First-principles data

According to a collision-limit estimate on ωB97M-V//PBE0-D3(BJ), the gas-phase reaction Pt(EtCp)Me3 → Pt(EtCp)Me2 + Me (remark: not checked against measurements) has an upper bound on log10(k∞/s⁻¹) at 200 °C of -4.6, an upper bound on log10(k∞/s⁻¹) at 300 °C of -0.5 and an upper bound on log10(k∞/s⁻¹) at 400 °C of 2.4.
At the a collision-limit estimate on CCSD(T)//PBE0-D3(BJ) level, the gas-phase reaction HfI → Hf + I (remark: not checked against measurements; spin-orbit coupling is treated only roughly) shows an upper bound on log10(k∞/s⁻¹) at 200 °C of -20.1, an upper bound on log10(k∞/s⁻¹) at 300 °C of -14.1 and an upper bound on log10(k∞/s⁻¹) at 400 °C of -9.9.
According to a collision-limit estimate on PBE0-D3(BJ), the gas-phase reaction PCl2(NCO) → PCl2 + NCO (remark: not checked against measurements) has an upper bound on log10(k∞/s⁻¹) at 200 °C of -19.7, an upper bound on log10(k∞/s⁻¹) at 300 °C of -13.1 and an upper bound on log10(k∞/s⁻¹) at 400 °C of -8.5.
According to a collision-limit estimate on r2SCAN-D4//PBE0-D3(BJ), the gas-phase reaction SnMe3(NMe2) → SnMe3 + NMe2 (remark: not checked against measurements) has an upper bound on log10(k∞/s⁻¹) at 200 °C of -6.8, an upper bound on log10(k∞/s⁻¹) at 300 °C of -2.2 and an upper bound on log10(k∞/s⁻¹) at 400 °C of 0.9.
At the a collision-limit estimate on ωB97M(2)//PBE0-D3(BJ) level, the gas-phase reaction Ni(CO)3(PH3) → Ni(CO)2(PH3) + CO (remark: not checked against measurements) shows an upper bound on log10(k∞/s⁻¹) at 200 °C of 0.7, an upper bound on log10(k∞/s⁻¹) at 300 °C of 3.8 and an upper bound on log10(k∞/s⁻¹) at 400 °C of 6.0.
At the a collision-limit estimate on ωB97M-V//PBE0-D3(BJ) level, the gas-phase reaction Pt(CO)3(PF3) → Pt(CO)3 + PF3 (remark: not checked against measurements) shows an upper bound on log10(k∞/s⁻¹) at 200 °C of 10.3, an upper bound on log10(k∞/s⁻¹) at 300 °C of 11.8 and an upper bound on log10(k∞/s⁻¹) at 400 °C of 12.8.
According to a collision-limit estimate on PBE0-D3(BJ), the gas-phase reaction Co(C2Me2)(CO)2(NO) → Co(C2Me2)(CO)(NO) + CO (C2Me2: 2-butyne) (remark: not checked against measurements; the functionals disagree widely) has an upper bound on log10(k∞/s⁻¹) at 200 °C of 10.1, an upper bound on log10(k∞/s⁻¹) at 300 °C of 11.3 and an upper bound on log10(k∞/s⁻¹) at 400 °C of 12.2.
At the a collision-limit estimate on ωB97M-V//PBE0-D3(BJ) level, the gas-phase reaction SiCl2(PH3) → SiCl2 + PH3 (remark: not checked against measurements; at the collision or kT/h limit) shows an upper bound on log10(k∞/s⁻¹) at 200 °C of 13.0, an upper bound on log10(k∞/s⁻¹) at 300 °C of 13.1 and an upper bound on log10(k∞/s⁻¹) at 400 °C of 13.1.
At the a collision-limit estimate on r2SCAN-D4//PBE0-D3(BJ) level, the gas-phase reaction RuO2 → RuO + O (remark: not checked against measurements; spin-orbit coupling is treated only roughly) shows an upper bound on log10(k∞/s⁻¹) at 200 °C of -40.1, an upper bound on log10(k∞/s⁻¹) at 300 °C of -30.1 and an upper bound on log10(k∞/s⁻¹) at 400 °C of -23.1.
According to a collision-limit estimate on CCSD(T)//PBE0-D3(BJ), the gas-phase reaction Te(OEt)2 → Te(OEt) + OEt (remark: not checked against measurements) has an upper bound on log10(k∞/s⁻¹) at 200 °C of -6.4, an upper bound on log10(k∞/s⁻¹) at 300 °C of -1.7 and an upper bound on log10(k∞/s⁻¹) at 400 °C of 1.6.
At the a collision-limit estimate on ωB97M(2)//PBE0-D3(BJ) level, the gas-phase reaction IrCp(CO)(NH3) → IrCp(NH3) + CO (remark: not checked against measurements) shows an upper bound on log10(k∞/s⁻¹) at 200 °C of -12.5, an upper bound on log10(k∞/s⁻¹) at 300 °C of -7.0 and an upper bound on log10(k∞/s⁻¹) at 400 °C of -3.1.
According to a collision-limit estimate on PBE0-D3(BJ), the gas-phase reaction InH2(OEt) → InH2 + OEt (remark: not checked against measurements) has an upper bound on log10(k∞/s⁻¹) at 200 °C of -15.5, an upper bound on log10(k∞/s⁻¹) at 300 °C of -9.6 and an upper bound on log10(k∞/s⁻¹) at 400 °C of -5.5.
According to a collision-limit estimate on PBE0-D3(BJ), the gas-phase reaction PF2 → PF + F (remark: not checked against measurements) has an upper bound on log10(k∞/s⁻¹) at 200 °C of -37.6, an upper bound on log10(k∞/s⁻¹) at 300 °C of -28.2 and an upper bound on log10(k∞/s⁻¹) at 400 °C of -21.6.
According to a collision-limit estimate on ωB97M-V//PBE0-D3(BJ), the gas-phase reaction YCp2(NEt2) → YCp2 + NEt2 (remark: not checked against measurements) has an upper bound on log10(k∞/s⁻¹) at 200 °C of -19.1, an upper bound on log10(k∞/s⁻¹) at 300 °C of -12.3 and an upper bound on log10(k∞/s⁻¹) at 400 °C of -7.5.
According to a collision-limit estimate on PBE0-D3(BJ), the gas-phase reaction RhCp(CO)(NCMe) → RhCp(NCMe) + CO (NCMe: acetonitrile) (remark: not checked against measurements) has an upper bound on log10(k∞/s⁻¹) at 200 °C of -5.8, an upper bound on log10(k∞/s⁻¹) at 300 °C of -1.5 and an upper bound on log10(k∞/s⁻¹) at 400 °C of 1.4.
According to a collision-limit estimate on r2SCAN-D4//PBE0-D3(BJ), the gas-phase reaction Rh(Me-amd)(CO)2 → Rh(Me-amd)(CO) + CO (Me-amd: N,N'-dimethylacetamidinato) (remark: not checked against measurements) has an upper bound on log10(k∞/s⁻¹) at 200 °C of -8.7, an upper bound on log10(k∞/s⁻¹) at 300 °C of -4.0 and an upper bound on log10(k∞/s⁻¹) at 400 °C of -0.7.